Simulation summary

With mBJ, we obtain for KGaO2 (space group P-3m1) (remark: doubtful) a hole effective mass mh* harmonically averaged over directions of 1.678 mₑ.